DFT results

Task: estimate the B1WC result for C1 Ga4 N2 O1 (I-42m).
Answer: computed smallest direct gap 2.760 eV

Task: estimate the evGW@r2SCAN result for cesium gold silver arsenide (Cs4AuAgAs2) (C2/m).
Answer: computed smallest direct gap 1.993 eV

Task: estimate the HISS result for Ga2TaAsO8 (Cmmm).
Answer: computed smallest direct gap 4.147 eV

Task: estimate the HSE12s result for indium gallium antimonide (InGa5Sb6) (P3m1) (-3% equibiaxial strain in (10-10), other strain components zero).
Answer: computed smallest direct gap 0.303 eV, energy relative to the unstrained cell 23.86 meV/atom and mean in-plane stress, positive in tension -4.576 GPa